Calculated properties

Ge$_5$Si$_4$C in Imm2, No. 44, (001) in-plane biaxial strain of -0.5%
functional: GFN1-xTB (tight binding)
density of states within about 0.2 eV of the Fermi energy: 0.057 states/eV per atom
E(ε) − E(0): 0.521 meV per atom
average in-plane stress (tensile positive): -0.736 GPa

WOs$_2$Ni in P4/mmm, No. 123, in the unit cell of WFe$_2$Ni
functional: PBEsol
density of states within about 0.2 eV of the Fermi energy: 0.385 states/eV per atom
average Fermi velocity: 6.829 10⁵ m/s
Hill shear modulus: 305.2 GPa
Hill-averaged Young's modulus: 799.2 GPa
C$_{11}$: 1001 GPa
C$_{12}$: 510.1 GPa

HfNi$_5$As in P4/mmm, No. 123, in the unit cell of TiNi$_5$As
functional: r2SCAN
density of states within about 0.2 eV of the Fermi energy: 0.434 states/eV per atom

Ti5CuAl4 in P4/mmm
functional: PBEsol
density of states within about 0.2 eV of the Fermi energy: 0.867 states/eV per atom

Cr$_3$Mn$_4$ in I4/mmm, No. 139
functional: r2SCAN
density of states within about 0.2 eV of the Fermi energy: 1.095 states/eV per atom

titanium oxybromide in Pmmn, No. 59
functional: HSE06
density of states within about 0.2 eV of the Fermi energy: 0.289 states/eV per atom

La2AlO2 in I4/mmm
functional: PBEsol
density of states within about 0.2 eV of the Fermi energy: 0.991 states/eV per atom

Fe$_4$CoNi$_2$ in Fmm2, No. 42, (001) in-plane biaxial strain of +2%
functional: PBEsol
density of states within about 0.2 eV of the Fermi energy: 0.937 states/eV per atom
spin polarization near the Fermi level: -31.30 %
largest local spin magnetic moment μ$_{spin}$: 2.665 μB
E(ε) − E(0): 8.853 meV per atom
average in-plane stress (tensile positive): 6.447 GPa

CrNi3 in Pmmm, +0.5% biaxial strain in the (001) plane
functional: LDA
density of states within about 0.2 eV of the Fermi energy: 1.255 states/eV per atom
average Fermi velocity: 2.550 10⁵ m/s
largest local spin magnetic moment μ$_{spin}$: 0.001 μB
E(ε) − E(0): 0.921 meV per atom
average in-plane stress (tensile positive): 2.854 GPa

Ga$_2$B$_2$N$_3$As in P3m1, No. 156
functional: r2SCAN
density of states within about 0.2 eV of the Fermi energy: 0.219 states/eV per atom

Zr$_6$InSi in P$\bar{6}$m2, No. 187
functional: PBEsol
density of states within about 0.2 eV of the Fermi energy: 0.652 states/eV per atom

IrSn$_2$ in Fm$\bar{3}$m, No. 225, (001) in-plane biaxial strain of +1.6%
functional: HLE17
density of states within about 0.2 eV of the Fermi energy: 0.411 states/eV per atom
average Fermi velocity: 7.866 10⁵ m/s

TiTaMo4 in F-43m
functional: SOGGA
density of states within about 0.2 eV of the Fermi energy: 0.715 states/eV per atom

TiRh$_2$Al$_5$ in Cm, No. 8, -1.6% uniaxial deformation along [001]
functional: PBEsol
density of states within about 0.2 eV of the Fermi energy: 0.517 states/eV per atom
E(ε) − E(0): 1.862 meV per atom
uniaxial stress (+ tensile, − compressive): -2.584 GPa

Ag$_5$Au$_2$ in I4/mmm, No. 139
functional: r2SCAN
remark: doubtful: the k-mesh, or the interpolation on it, may be too coarse
density of states within about 0.2 eV of the Fermi energy: 0.223 states/eV per atom

Ti$_3$Ru$_2$Cu in P4/mmm, No. 123, +2.4% uniaxial deformation along [001]
functional: r2SCAN
density of states within about 0.2 eV of the Fermi energy: 0.646 states/eV per atom
E(ε) − E(0): 4.151 meV per atom
uniaxial stress (+ tensile, − compressive): 4.218 GPa